Simulation summary

With r²SCAN+D3(BJ)-ATM, we obtain for the (11-20) surface of Mg2InN (space group R-3m) (6.4 Å film) a density of states within about 0.2 eV of the Fermi energy of 0.200 states/eV per atom. Calculations on a (110)-oriented Al₄Pd₅Mg surface (space group P4/mmm, No. 123) (6.4 Å film) with DFT (PBEsol) yield a density of states within about 0.2 eV of the Fermi energy of 0.360 states/eV per atom. Calculations on Pd₆Pt₂Nb (space group C2/m, No. 12) with HISS yield a density of states within about 0.2 eV of the Fermi energy of 0.483 states/eV per atom. Calculations on a (112̄0)-oriented Cd₄NaAs₃ surface (space group R3̄m, No. 166) (8.9 Å film) with DFT-LDA yield a density of states within about 0.2 eV of the Fermi energy of 0.046 states/eV per atom.